Computed values

ScNi2In (Pmma) / DFT (r2SCAN) / n(In 5p) per atom summed over filled states 2.5 / DOS-weighted average of E − E_F over occupied In 5p states -3.00 eV
TiSe (P-6m2, hexagonal) / DFT (r2SCAN) / N_3d(E_F) of Ti in states/(eV·Ti atom) 0.33 / N_4p(E_F) of Se in states/(eV·Se atom) 0.003
Ra5Se4S (Immm, orthorhombic) / r2SCAN+rVV10 / V_zz(S) 0.57 ×10²¹ V/m² / sulfur electric field gradient (EFG) asymmetry parameter 0.78 / S quadrupolar coupling constant C_Q (absolute value) 0.963 MHz / highest nuclear quadrupole resonance frequency of sulfur 0.528 MHz
Sr4Te3Se (P2/c, monoclinic) / r2SCAN+rVV10 / calculated E_gap 2.1 eV
La3Mg3Pd2Pt (P-62m, hexagonal) / DFT (r2SCAN) / energy width ΔE of the hyperbolic window 0.00 eV / mean imaginary dielectric constant ε₂ due to interband transitions at wavelengths of 800 to 2500 nm 39
NaPb2IO6 (P21/c) / DFT (r2SCAN) / bulk modulus K 65 GPa
PbUZrO6 (P-31c, trigonal) / r2SCAN + SOC / spin-orbit-induced spin splitting in the valence band 0.00 meV / VB spin-splitting coefficient α 0.00 eV Å / SOC-induced conduction-band spin splitting 0.00 meV / CB spin-splitting coefficient α 0.00 eV Å
Sc2HfZrO (P4/mmm) / DFT (r2SCAN) / average QTAIM atomic volume of Sc 12.9 Å^3 / average QTAIM atomic volume of Hf 32.6 Å^3 / average QTAIM atomic volume of Zr 21.6 Å^3 / average QTAIM atomic volume of O 11.6 Å^3
Cu2NiF8 (P2_1/c, monoclinic) / r2SCAN+U / calculated E_gap 1.0 eV
TlUO3Cl (P2_1/m, monoclinic) / r2SCAN shifted to the HSE06 gap + SOC / direct absorption onset at α = 1 μm⁻¹ 3.12 eV / calculated E_onset − E_g 0.03 eV / direct absorption onset at α = 10 μm⁻¹ 3.56 eV / coefficient of direct absorption for 589 nm light 0.00 per μm / limiting efficiency of a 0.5-micrometre-thick solar cell based on the direct absorption spectrum 3.0 %
Hf9TiIn2 (P4/mmm, tetragonal) / DFT (r2SCAN) / bare intraband plasma frequency ħω_p 2.37 eV / unscreened plasma energy (minimum over polarisation directions) 2.15 eV / lowest plasmon energy 17.02 eV / plasmonic figure of merit −ε′/ε″ at 633 nm 0.29 / solar absorptance of an opaque sample 38 % / daylight transmission at 10 nm thickness 23 %
PdIn3 (Pnma, orthorhombic) / DFT (r2SCAN) / worst-axis resistivity scaling figure of merit ρ_0 × λ 19.1 ×10⁻¹⁶ Ω m²